DFT results

We ran rev-vdW-DF2 on the band of the symmetric Si-Cl stretch of Cl bonded to Si (one mode per cell) at the reacting site after the step SiH2Cl2(g) → SiHCl2* + H* (at neighbouring atoms of two dimers in one row (bare Ge and bare Ge)) on adsorbate-free Si(001)-(2x1) (2.4 nm² surface cell) (remark: the product may have lower forms) and found that its harm. freq. is 489 cm-1.

When the band of the Si-O stretch of OH bonded to Si (mixed with the motion of the slab's own bonds; bend of OH bonded to Si; 3 modes per cell) at the reacting site after the step Hf-O-H* + HfCl4 → Hf-O-HfCl3* + HCl (earlier: HfCl4 binds at O-H and loses Cl as HCl, then H2O replaces the grafted group's Cl with OH, releasing HCl (three times)) on SiO<sub>2</sub>(101) (α-cristobalite, 4.9 single silanols/nm²) (1.6 nm² surface cell) is calculated with rev-vdW-DF2 (remark: such values missed their lab check in r2SCAN+rVV10; the product may have lower forms), the harmonic freq. (intensity-weighted avg.) is 944 cm-1.